We ran r²SCAN+rVV10 on the etch step (*Si)SiH2(OH) + H(g) → *Si• + SiH3(OH)(g) (H• breaking the last Si-Si back bond) on slab of Si(111) whose top-layer atoms are each capped with one H (simulation cell of 1.15 nm²) and found that its ZPE(separated products) − ZPE(separated reactants) is 0.17 eV. When the etch step (*Si)GeCl3 + Cl2(g) → *SiCl + GeCl4(g) (Cl2 breaking the last Ge-Si back bond; once the site has reacted with 2 Cl2) on Si0.5Ge0.5(100)-(2×1), with one Cl on each dimer atom (starting geometry around one Ge atom: Ge-Cl bonds of 2.17, 2.17 and 2.17 Å, Ge-Si bond of 2.52 Å, in a cell of 1.22 nm²) is calculated with r²SCAN+rVV10 (remark: includes the strain of a crowded layer; one random arrangement of the alloy), the ΔE_ZPE for the reaction, from isolated reactants to isolated products is 0.02 eV.